Calculated properties

compound, space group, theory, remark, energy of formation [eV per atom]
AlGa5As6, R3, PBE+D4, doubtful: it includes the strain energy of another functional's geometry, -0.31
tetragonal perovskite RuSrO3, I4/mcm, MS2, doubtful: it includes the strain energy of another functional's geometry, -1.98
Co3PtSi4, R3, PET-OMat-S (machine-learned potential), -, -0.52
Al3Sn, I4/mmm, DFT (PBEsol), -, 0.13
Sc3YLa2O9, P3m1, DFT (PBEsol), -, -3.45
Ba2ZrTiO6, Fm-3m, DFT (PBEsol), -, -3.29
Nb4Ni4Si7, I4/mmm, DFT (PBE), -, -0.64
ZnGa2O4, R3m, MACE-MPA-0 (machine-learned potential), -, -1.83
LiCrC2O6, R32, DFT-LDA, doubtful: it includes the strain energy of another functional's geometry, -1.83
SnNiCuIn, F-43m, DFT-LDA, doubtful: it includes the strain energy of another functional's geometry, 0.36
In2Sc5N7, C2/m, MACE-MPA-0 (machine-learned potential), -, -1.31
NbLaBa2O6, P4/mmm, DFT (PBE), doubtful: it includes the strain energy of another functional's geometry, -2.77
ordered HgS0.5Se0.5, P3m1, PBE+D3(BJ), -, -0.19
NbTaC2, P4/mmm, MACE-MPA-0 (machine-learned potential), -, -0.59
Ru2PtAgAl, I4mm, SevenNet-l3i5 (machine-learned potential), -, -0.08
Au2In2O3Te3, C2, DFT (PBE), -, -0.43